{"compound": "SiC", "space_group": "F-43m", "system": "B_C at the C core of the Lomer edge dislocation, Burgers vector 1/2⟨110⟩, line along ⟨110⟩, glide plane (001), core structure: 5/7 ring, one defect per 12.3 Å of line", "method": "HSE06 on r2SCAN geometries", "remark": "the same calculation in r2SCAN missed its lab check in Si; the crystal between the cell's cores is strongly sheared", "Eb to the dislocation (Eb > 0 attractive), EF at midgap, q_core = 0, q_bulk = -1 [eV]": 1.09, "segregation energy to the dislocation for charge state +1, sign chosen so that positive means attraction [eV]": 2.19, "segregation energy to the dislocation for charge state 0, sign chosen so that positive means attraction [eV]": 1.53, "segregation energy to the dislocation for charge state -1, sign chosen so that positive means attraction [eV]": 1.04}
{"compound": "bare Co(0001)", "system": "O atom (bonded to C, and to 2 Co of the surface) of intact adsorbed tBuCOOH, coverage 1.19 per nm²", "method": "r2SCAN ΔSCF on r2SCAN+rVV10 geometries", "remark": "its lab check passed, but had no case like this", "BE(O 1s) relative to the Fermi edge with single-line experimental calibration [eV]": 532.62}